Calculated properties

compound	case	functional	remark	result
CH2CHC(CCH)CHC* → CHCHC(CCH)CHC* + H* on Ru(10-15)	-	rev-vdW-DF2	this method missed its lab check	activation energy (Ea) relative to the adsorbed reactant state 0.55 eV
bare Mo(110) surface	reaction SiMe3Cl → SiMe3* + Cl* (SiMe3Cl = chlorotrimethylsilane), supercell area of 1.12 nm²	r2SCAN+rVV10	not checked against measurements	E(adsorbed products) − E(separated reactants), with the surface annealed -2.64 eV